crystal	case	theory	remark	relaxation contribution to the O 1s chemical shift with respect to the substrate peak [eV]
hydroxylated wurtzite ZnO(0001), with 5.6 bridging OH per nm²	surface O atom (bonded to H and Zn, and to Sn of the adsorbate; donating an H bond to O; 0.6 Å above the adsorbate-free surface's top heavy atom) beside the adsorbed product of the step O-SnCl3* + H2O → O-SnCl2(OH)* + HCl (earlier: SnCl4 binds at O-H and loses Cl as HCl), coverage 0.92 per nm²	r²SCAN ΔSCF on r²SCAN+rVV10 geometries	its lab check passed, but had no case like this; the slab has an unscreened polarization field; the product may have lower forms	0.74